First-principles data

Compound, Symmetry, Functional, Result
O8Sr3Ta2, R-3m, r²SCAN, nearest-neighbour bond length d(Ta–O) 1.83 angstrom; nearest-neighbour bond length d(Sr–O) 2.38 angstrom
Al6BaZn2, P4/mmm, r²SCAN, nearest-neighbour Zn–Zn distance 2.57 angstrom; nearest-neighbour bond length d(Zn–Al) 2.70 angstrom; nearest-neighbour Al–Al distance 2.75 angstrom; nearest-neighbour bond length d(Ba–Al) 3.51 angstrom
AlF6GaZn, P312, r²SCAN, nearest-neighbour bond length d(Al–F) 1.82 angstrom; nearest-neighbour bond length d(Zn–F) 2.03 angstrom; nearest-neighbour bond length d(Ga–F) 2.62 angstrom
Al2BiTe4, P4/nnc, r2SCAN+rVV10, nearest-neighbour bond length d(Al–Te) 2.63 angstrom; nearest-neighbour Bi–Bi distance 3.16 angstrom
Cl6MgNaPu, P-31c, r2SCAN+U, nearest-neighbour bond length d(Mg–Cl) 2.52 angstrom; nearest-neighbour bond length d(Pu–Cl) 2.74 angstrom; nearest-neighbour bond length d(Na–Cl) 2.86 angstrom
C11H11BrN2O2S, P-1, r2SCAN+rVV10, nearest-neighbour bond length d(H–N) 1.01 angstrom; nearest-neighbour bond length d(C–H) 1.08 angstrom; nearest-neighbour bond length d(C–N) 1.32 angstrom; nearest-neighbour bond length d(C–O) 1.35 angstrom; nearest-neighbour C–C distance 1.37 angstrom; nearest-neighbour bond length d(C–S) 1.74 angstrom
CCo2In2Y2, C2/m, r²SCAN, nearest-neighbour bond length d(Co–C) 1.76 angstrom; nearest-neighbour bond length d(Co–In) 2.54 angstrom; nearest-neighbour bond length d(Y–C) 2.60 angstrom
PrRb2S4Tm, P2/m, r2SCAN+rVV10, nearest-neighbour bond length d(Tm–S) 2.73 angstrom; nearest-neighbour bond length d(Pr–S) 2.86 angstrom; nearest-neighbour bond length d(Rb–S) 3.27 angstrom
Br8CsNpSn2, P-1, r2SCAN+rVV10, nearest-neighbour bond length d(Sn–Br) 2.68 angstrom; nearest-neighbour bond length d(Np–Br) 2.86 angstrom; nearest-neighbour bond length d(Cs–Br) 3.49 angstrom
IrKSi, P4/nmm, r2SCAN+rVV10, nearest-neighbour bond length d(Ir–Si) 2.38 angstrom; nearest-neighbour bond length d(K–Si) 3.31 angstrom
Al16Ca5Cr2O48Si2Y7, P1, r2SCAN+U, nearest-neighbour bond length d(Si–O) 1.62 angstrom; nearest-neighbour bond length d(Al–O) 1.73 angstrom; nearest-neighbour bond length d(Cr–O) 1.81 angstrom; nearest-neighbour bond length d(Y–O) 2.25 angstrom; nearest-neighbour bond length d(Ca–O) 2.30 angstrom
Br7Ce2Rb, Cmmm, r2SCAN+U, nearest-neighbour bond length d(Ce–Br) 2.91 angstrom; nearest-neighbour bond length d(Rb–Br) 3.94 angstrom